{"compound": "C1 Hf1 N2 Zr2 (010) surface", "space_group": "Imm2", "system": "4.6 Å film", "method": "PBE", "density of electronic states g(E) within roughly 0.2 eV on either side of the Fermi level [states/eV per atom]": 0.464}
{"compound": "Al1 In1 P1 Sb1", "space_group": "P3m1", "method": "PBE", "density of electronic states g(E) within roughly 0.2 eV on either side of the Fermi level [states/eV per atom]": 0.081, "G_H [GPa]": 25.24, "aggregate Young's modulus Y (VRH) [GPa]": 64.98, "single-crystal elastic constant C11 [GPa]": 83.38, "single-crystal elastic constant C12 [GPa]": 36.22, "single-crystal elastic constant C13 [GPa]": 27.20}